Simulation summary

atomic S on the Si-terminated C49-TiSi2(021) surface, axes a < c < b, 1.2 S atoms/nm², most stable site
functional: rev-vdW-DF2
remark: the real surface would probably be partly covered by its own adatoms
greatest distance moved by a host atom: 0.41 Å
host strain energy E_strain: 0.36 eV